When alpha-Sr2VO4 (I4/mmm) is calculated with DFT-r2SCAN, the shear modulus G is 79 GPa and the Young's modulus E is 201 GPa.
We ran r²SCAN+rVV10 on Cu15FeLa16Sb32 (I-42m, no. 121) and found that its shear modulus G is 37 GPa and its Young's modulus E is 94 GPa.
We ran DFT-r2SCAN on AlO7SbSr3 (I4mm, no. 107) and found that its shear modulus G is 77 GPa and its Young's modulus E is 191 GPa.
We ran DFT-r2SCAN on C16HfW15 (Fmm2, no. 42) and found that its shear modulus G is 265 GPa and its Young's modulus E is 647 GPa.
When Ba5BiIr4O18 (P1, no. 1) is calculated with DFT-r2SCAN, the shear modulus G is 20 GPa and the Young's modulus E is 51 GPa.
When Ga5P3Te3 (Pc, no. 7) is calculated with r²SCAN+rVV10, the shear modulus G is 38 GPa and the Young's modulus E is 94 GPa.
We ran r²SCAN+rVV10 on Ag3Pd2Y3 (P-62m, no. 189) and found that its shear modulus G is 31 GPa and its Young's modulus E is 84 GPa.
When AuGa2Zr (P4/mmm, no. 123) is calculated with DFT-r2SCAN, the shear modulus G is 53 GPa and the Young's modulus E is 139 GPa.